Computed values

dangling bond of C3≡Si• type near the SiO2 interface with both polar faces of 4H-SiC (model 3), 0.7 Å into the 4H-SiC from interface 1, the Si face, (0001), of 4H-SiC against SiO2 / HSE06 (remark: one site in one model) / total spin magnetic moment (q = 0): 1 μB / nearest-neighbor distance of the Si atom, to C, charge state 0: 1.889 angstrom / IAO charge on the silicon atom (q = 0): 0.74 e / maximum on-site spin moment from Hirshfeld partitioning, on Si, charge state 0: 0.60 μB